Task: estimate the HSE06@PBE result for Nb2O5 (#59).
Answer: theoretical smallest direct gap 5.062 eV
Experiment gives Nb2O5 (orthorhombic, Pbam) a band gap of 3.5 eV.

Q: What does GGA-PBEsol give for AlIn3N4 (#6) (under biaxial strain of +3% in the (001) plane)?
A: The total energy per atom referenced to zero strain is 19.32 meV/atom and the mean biaxial stress (tension positive) is 7.306 GPa.

Q: What does DFT-LDA give for GeO2Sn (#11) (9 GPa)?
A: The density of electronic states g(E) within roughly 0.2 eV on either side of the Fermi level is 0.057 states/eV per atom.

Q: What does PBE+D3(BJ) give for S7SeW4 (#156) (1 GPa)?
A: The volumetric change is -1.748 %.

Task: estimate the r2SCAN+rVV10 result for NaSeSnTe (#160) (8 GPa).
Answer: density of electronic states g(E) within roughly 0.2 eV on either side of the Fermi level 0.329 states/eV per atom and average electron speed at the Fermi level 5.595 10⁵ m/s

Task: estimate the GGA-PBEsol result for Zn5S3Se2 (R3m) (at 3 GPa).
Answer: static dielectric constant ε0 9.0

Task: estimate the revPBE result for AsGa3In2P4 (#44).
Answer: effective mass of electrons 0.07 m_e

Q: What does PBE+U give for Eu3AlP3 (Cmce)?
A: The largest local spin magnetic moment μ_spin is 6.730 Bohr magnetons.